crystal	system	functional	remark	quadrupole coupling C_Q of ¹⁷O [MHz]
a-InGaZnO₄ cooled at a rate of 3 × 10¹² K/s	O atom (bonded to 1 In and 2 Ga at 1.85 to 2.19 Å) (the lower in coupling of 2 such), defect-free, melt-quenched sample 5	HSE06 on r2SCAN geometries	such values missed their lab check; a learned potential made the glass	5.61